r²SCAN+rVV10 run on fluorine-modified β-Si3N4(10-10), obtained from the clean surface by replacing 1.5 N/nm² with 3 F apiece, 1.32 nm² cell (remark: a rebuilt layer, which a real surface needn't reach) finished: shift of the vacuum level from the unmodified surface (against the potential deep in the slab) = 0.39 eV
rev-vdW-DF2//r²SCAN+rVV10 run on rearranged OH-terminated amorphous InGaZnO4 after adsorption of 5.2 HF/nm², 1.16 nm² cell (remark: a rebuilt layer, which a real surface needn't reach; one patch of a glass that a learned potential made) finished: shift of the vacuum level from the unmodified surface (against the potential deep in the slab) = 0.79 eV
RPBE//r²SCAN+rVV10 run on Si(111), with one Cl on each top Si atom, after replacing 0.9 Cl per nm² by F, 1.15 nm² cell (remark: r2SCAN+rVV10 missed its lab check on level shifts) finished: shift of the vacuum level from the unmodified surface (against the potential deep in the slab) = 0.07 eV
r²SCAN+rVV10 run on pristine MgO(100) after adsorption of 8.5 HBr/nm², 1.41 nm² cell (remark: a rebuilt layer, which a real surface needn't reach) finished: shift of the vacuum level from the unmodified surface (against the potential deep in the slab) = 2.38 eV
RPBE//r²SCAN+rVV10 run on initially bare Si0.5Ge0.5(100), with buckled dimers (p(2×2)), after adsorbing 6.5 Br per nm², 1.23 nm² cell (remark: one random arrangement of the alloy; r2SCAN+rVV10 missed its lab check on level shifts) finished: shift of the vacuum level from the unmodified surface (against the potential deep in the slab) = 0.77 eV
r²SCAN+rVV10 run on 4H-SiC(0001), with one H on each top Si atom, after adsorbing 6.1 H per nm², 0.98 nm² cell (remark: a rebuilt layer, which a real surface needn't reach; on the hexagonally stacked one of this polytype's two terraces; this method missed its lab check on level shifts) finished: shift of the vacuum level from the unmodified surface (against the potential deep in the slab) = -0.25 eV
RPBE//r²SCAN+rVV10 run on HF/hydroxylated m-HfO2(001), θ(HF) = 5.7 nm⁻², bridging OH before adsorption 7.6 nm⁻², 1.05 nm² cell (remark: a rebuilt layer, which a real surface needn't reach) finished: shift of the vacuum level from the unmodified surface (against the potential deep in the slab) = -0.24 eV
r²SCAN+rVV10 run on HF/anatase-TiO2(101) (coverage 0.9 nm⁻², clean starting surface), 1.16 nm² cell finished: shift of the vacuum level from the unmodified surface (against the potential deep in the slab) = 0.10 eV
HSE06//r²SCAN+rVV10 run on initially bare a-Al2O3 with 9.9 HCl adsorbed per nm², 1.11 nm² cell (remark: a rebuilt layer, which a real surface needn't reach; one patch of a glass that a learned potential made) finished: shift of the vacuum level from the unmodified surface (against the potential deep in the slab) = 1.54 eV
RPBE//r²SCAN+rVV10 run on hydroxylated β-Ga2O3(010), with 5.8 terminal OH and 5.8 bridging OH per nm², after adsorbing 2.9 HCl per nm², 1.37 nm² cell finished: shift of the vacuum level from the unmodified surface (against the potential deep in the slab) = 0.41 eV
HSE06//r²SCAN+rVV10 run on hydroxylated wurtzite ZnO(0001) with 5.6 bridging OH per nm², after replacing 1.8 OH per nm² by Br, 1.08 nm² cell (remark: a rebuilt layer, which a real surface needn't reach; the polar slab has an unscreened field) finished: shift of the vacuum level from the unmodified surface (against the potential deep in the slab) = 1.55 eV
HSE06//r²SCAN+rVV10 run on restructured a-SiO2 terminated by free OH after adsorption of 4.1 HF molecules per nm², 1.45 nm² cell (remark: a rebuilt layer, which a real surface needn't reach; one patch of a glass that a learned potential made) finished: shift of the vacuum level from the unmodified surface (against the potential deep in the slab) = 0.16 eV
rev-vdW-DF2//r²SCAN+rVV10 run on AlN(0001), with NH2 on three in four of the top Al atoms and NH3 on the rest, after replacing 1.0 NH2 per nm² by Br, 1.00 nm² cell (remark: the polar slab has an unscreened field) finished: shift of the vacuum level from the unmodified surface (against the potential deep in the slab) = 0.57 eV
RPBE//r²SCAN+rVV10 run on fluorinated bixbyite In2O3(111) slab with 3.4 F_bridge per nm² plus 4.5 adsorbed HF per nm², 1.78 nm² cell (remark: a rebuilt layer, which a real surface needn't reach) finished: shift of the vacuum level from the unmodified surface (against the potential deep in the slab) = 0.47 eV
r²SCAN+rVV10 run on F-adsorbed monolayer MoS2 at a coverage of 11.5 F nm⁻², 1.40 nm² cell (remark: a rebuilt layer, which a real surface needn't reach; its electronic state is in doubt) finished: shift of the vacuum level from the unmodified surface (against the potential deep in the slab) = 0.44 eV
r²SCAN+rVV10 run on pristine InP(110) after adsorption of 2.0 HCl/nm², 1.47 nm² cell (remark: this method missed its lab check on level shifts) finished: shift of the vacuum level from the unmodified surface (against the potential deep in the slab) = 0.73 eV
rev-vdW-DF2//r²SCAN+rVV10 run on a rearranged form of hydroxylated hexagonal La2O3(0001), with OH, after adsorbing 0.8 HF per nm², 1.20 nm² cell (remark: a rebuilt layer, which a real surface needn't reach) finished: shift of the vacuum level from the unmodified surface (against the potential deep in the slab) = 0.09 eV
HSE06//r²SCAN+rVV10 run on HF-adsorbed Ge(100) (θ = 4.7 HF/nm², clean starting surface: p(2×2), buckled dimers), 1.28 nm² cell (remark: a rebuilt layer, which a real surface needn't reach; r2SCAN+rVV10 missed its lab check on level shifts) finished: shift of the vacuum level from the unmodified surface (against the potential deep in the slab) = 0.56 eV